{"formula": "LiNbO3-type ZnSnO3", "case": "+1.5% biaxial strain in the (11-20) plane, other dimensions held", "xc": "PBEsol+D3(BJ)", "mean electron mass [electron masses]": 0.17}
{"formula": "NbPtS2Se2", "sg": "Pm", "case": "at 1 GPa", "xc": "OFR2", "theoretical band gap [eV]": 0.00}
{"formula": "GaSnO3", "sg": "P-31m", "xc": "vdW-DF3-opt1", "hole mass (harmonic mean over directions) [m_e]": 0.780}
{"formula": "CaVCrB6", "sg": "Imm2", "case": "-1.6% biaxial strain in the (001) plane", "xc": "HSE06", "density of states within about 0.2 eV of the Fermi level [states/eV per atom]": 0.282, "energy relative to the unstrained cell [meV/atom]": 7.015, "mean in-plane stress, positive in tension [GPa]": -7.809}